Formula, Symmetry, Functional, Calculated band-gap energy [eV]
InGaS2, No. 164, HSE06@PBE, 1.9
GaAlN2, No. 115, GLLB-SC, 4.4